Simulation summary

RbCu3Cl4 (C2) | r²SCAN+rVV10 | ρ 3.74 g/cm³ | energy of cohesion 3.33 eV/atom
K2BaCdAs2 (No. 26) | DFT (r2SCAN) | ρ 4.30 g/cm³ | E_hull (compound itself excluded from the hull) 1 meV/atom | energy of cohesion 2.56 eV/atom
K4Zr3Se14 (No. 15) | r²SCAN+rVV10 | ρ 4.06 g/cm³ | E_hull (compound itself excluded from the hull) 14 meV/atom | energy of cohesion 3.99 eV/atom
TiBi (P63/mmc) | DFT (r2SCAN) | ρ 8.90 g/cm³ | E_hull (compound itself excluded from the hull) 22 meV/atom | energy of cohesion 3.70 eV/atom | density of states at the Fermi energy 0.72 per eV per atom
rock-salt NdS | DFT (r2SCAN) | ρ 6.15 g/cm³ | E_hull (compound itself excluded from the hull) -92 meV/atom | density of states at the Fermi energy 0.45 per eV per atom; vs expt.: density 6.36 g/cm³ (cubic)
Li2TaSbO6 (No. 13) | DFT (r2SCAN) | ρ 6.25 g/cm³ | E_hull (compound itself excluded from the hull) 17 meV/atom | energy of cohesion 5.45 eV/atom
LiMg2CoO4 (No. 65) | r²SCAN+rVV10 | ρ 4.33 g/cm³ | E_hull (compound itself excluded from the hull) 10 meV/atom | energy of cohesion 5.11 eV/atom
Na2NbWO5N (No. 7) | DFT (r2SCAN) | ρ 5.87 g/cm³ | E_hull (compound itself excluded from the hull) 25 meV/atom | energy of cohesion 5.78 eV/atom
NaSrNi2N2 (Pmmm) | DFT (r2SCAN) | ρ 4.43 g/cm³ | E_hull (compound itself excluded from the hull) 44 meV/atom | energy of cohesion 3.97 eV/atom | density of states at the Fermi energy 0.34 per eV per atom
LiBa2AgTe4 (P-4m2) | r²SCAN+rVV10 | ρ 5.95 g/cm³ | E_hull (compound itself excluded from the hull) 29 meV/atom | energy of cohesion 3.67 eV/atom | density of states at the Fermi energy 0.12 per eV per atom
Ca2N (No. 227) | DFT (r2SCAN) | ρ 2.26 g/cm³ | E_hull (compound itself excluded from the hull) 17 meV/atom | energy of cohesion 3.87 eV/atom | density of states at the Fermi energy 0.06 per eV per atom
Ni2SiP (No. 31) | DFT-PBEsol | ρ 6.20 g/cm³ | density of states at the Fermi energy 0.46 per eV per atom